DFT results

| compound | system | theory | computed band gap [eV] |
|---|---|---|---|
| ZrAg4 | thin film exposing the (110) face, about 14 Å thick ({210} on the underlying cubic axes), with Cu for the outermost Ag | HSE | 0.00 |